Computed values

[DFT (PBE)] KSi2O2F5 (space group C2, no. 5): energy of formation = -3.01 eV/atom
[r2SCAN meta-GGA] ZnMnO2 (space group Pna21): density = 5.10 g/cm³, energy above competing phases = 13 meV/atom, cohesive energy = 4.35 eV/atom
[r2SCAN meta-GGA] Li4PbO4 (lithium orthoplumbate) (space group P-43m, no. 215): density = 5.17 g/cm³, energy above competing phases = 43 meV/atom, cohesive energy = 3.98 eV/atom; vs experiment: Li4PbO4 (orthorhombic, Cmcm): density 4.98 g/cm³
[r2SCAN+rVV10] Ba2BiNbN2 (barium bismuth niobium nitride) (space group P2_1/m, no. 11): net moment = 0.00 μB/atom
[r2SCAN meta-GGA] EuTaWO6 (space group P4mm): bulk modulus = 222 GPa
[r2SCAN+rVV10] CsFeSnTe3 (cesium iron tin telluride) (space group Fmmm, no. 69): largest atomic moment = 3.31 μB, magnetisation = 0.00 T, size of the spin polarisation at Fermi level = 0.0 %, lead of parallel spins over the best other order = -247 meV per magnetic atom
[DFT (PBE)] Nd-Cu-Ga compound NdCuGa (space group Pnma, no. 62): shear modulus = 28.9 GPa, Young's modulus = 76 GPa
[r2SCAN+D4] YOCl (space group R-3m), orbitals: Cl O Y: share of Y d at the top of a free layer's filled states = 2 %, share of Cl s at the bottom of a free layer's empty states = 0.0 %, share of Cl p at the bottom of a free layer's empty states = 4 %, share of O s at the bottom of a free layer's empty states = 0.0 %, share of O p at the bottom of a free layer's empty states = 10 %, share of Y s at the bottom of a free layer's empty states = 0.0 %